Calculated properties

compound, symmetry, functional, maximum local spin moment [μB]
rhombohedral Bi3Fe3O12PbTi, R3, DFT (r2SCAN), 4.021
Rb2MnF4, I4/mmm, r²SCAN0, 4.665